r²SCAN+D4 gives a (01-15) slab of yttrium nitride (Y4N3) [R-3m, #166] a surface energy per unit area of 1.37 J/m2.
r²SCAN predicts that a (20-25) slab of Nb-Zn compound Nb7Zn6 [R-3m, #166] has a surface energy per unit area of 2.15 J/m2.
r²SCAN predicts that a (010) slab of Zr-Rh-Cu compound ZrRhCu [Cmcm, #63] has a surface energy per unit area of 1.73 J/m2.
r²SCAN gives the (10-1) surface of PdAuO2 [C2/m] a surface energy per unit area of 0.48 J/m2.
r²SCAN gives a (010) slab of strontium scandium oxide (Sr2Sc2O5) [Pbam, #55] a surface energy per unit area of 0.87 J/m2.
r²SCAN predicts that the CoSb3 skutterudite(310) surface (non-spin-polarized) (remark: may be polar) has a surface energy per unit area of 1.00 J/m2.
r²SCAN+rVV10 gives the (013) surface of BaAu2As4 [Fddd] a surface energy per unit area of 0.67 J/m2.
r²SCAN gives a (111) slab of Pr-Sn compound Pr3Sn [Pm-3m, #221] a surface energy per unit area of 0.86 J/m2.
r²SCAN+U predicts that a (001) slab of sodium manganese chromium oxide (Na2MnCr2O6) [Cmcm, #63] (remark: may be polar) has a surface energy per unit area of 1.75 J/m2.
r²SCAN predicts that a (01-11) slab of Dy-Cu-Ga compound Dy2Cu12Ga5 [R-3m, #166] has a surface energy per unit area of 1.36 J/m2.
r²SCAN+rVV10 gives a (211) slab of Nd-Au-Bi compound Nd3Au3Bi4 [I-43d, #220] (remark: may be polar) a surface energy per unit area of 1.06 J/m2.
r²SCAN+rVV10 gives the C4H4N2S2(110) surface [P2_1/c, #14] a surface energy per unit area of 0.20 J/m2.
r²SCAN+rVV10 predicts that a (130) slab of silver cadmium antimonide (AgCd8Sb15) [C2, #5] (remark: perhaps lowered by a distortion) has a surface energy per unit area of 0.51 J/m2.
r²SCAN predicts that the (100) surface of GdNiGa3Ge [I4/mmm] has a surface energy per unit area of 0.90 J/m2.
r²SCAN+U predicts that the Ni5ZrO10B2(110) surface [Pmc2_1, #26] (remark: may be polar) has a surface energy per unit area of 1.21 J/m2.
r²SCAN predicts that a (11-1) slab of cesium tin sulfide (CsSnS3) [P-1, #2] has a surface energy per unit area of 0.19 J/m2.
r²SCAN gives a (20-1) slab of thallium gallium aluminum nitride (TlGa7Al24N32) [Cm, #8] (remark: may be polar) a surface energy per unit area of 2.69 J/m2.
RPBE gives a (112) slab of tungsten boride (W2B) [I4/mcm, #140] a surface energy per unit area of 3.15 J/m2.
r²SCAN gives a (001) slab of magnesium nickel carbide (Mg2Ni4C) [I4/mmm, #139] (non-spin-polarized) a surface energy per unit area of 0.76 J/m2.
r²SCAN predicts that the Cd7Hg8SbO16(130) surface [C2/m, #12] (remark: perhaps lowered by a distortion) has a surface energy per unit area of 0.54 J/m2.
r²SCAN gives the (331) surface of Ru16AgSi15 [Fm-3m] a surface energy per unit area of 2.00 J/m2.
r²SCAN gives the (111) surface of Zr6Co16Ge7 [Fm-3m] a surface energy per unit area of 2.04 J/m2.
r²SCAN+rVV10 gives the SnHgAg2Se2S2(001) surface [C2, #5] a surface energy per unit area of 0.41 J/m2.
r²SCAN+rVV10 predicts that the YPSe4(001) surface [P-1, #2] has a surface energy per unit area of 0.13 J/m2.
r²SCAN gives a (11-1) slab of Sc-Zn-Al compound ScZn11Al [C2/m, #12] a surface energy per unit area of 0.98 J/m2.
r²SCAN+rVV10 gives a (100) slab of strontium zinc tin selenide (SrZnSnSe4) [Fdd2, #43] a surface energy per unit area of 0.54 J/m2.
PBEsol gives the (013) surface of HfZnAl [Imma] a surface energy per unit area of 1.93 J/m2.
r²SCAN predicts that a (001) slab of strontium copper oxide (SrCu2O4) [I4_1/a, #88] (remark: may be polar) has a surface energy per unit area of 1.74 J/m2.
r²SCAN+rVV10 gives the (10-11) surface of LiSnBr3 [R3c] a surface energy per unit area of 0.24 J/m2.
r²SCAN predicts that a (130) slab of calcium magnesium oxide (Ca4MgO5) [I4, #79] has a surface energy per unit area of 0.78 J/m2.
r²SCAN+rVV10 predicts that a (110) slab of cesium silver bismuth sulfide (CsAg2BiS3) [P2_1/c, #14] has a surface energy per unit area of 0.35 J/m2.
r²SCAN predicts that a (211) slab of barium aluminum germanide (Ba2AlGe2) [Immm, #71] has a surface energy per unit area of 0.49 J/m2.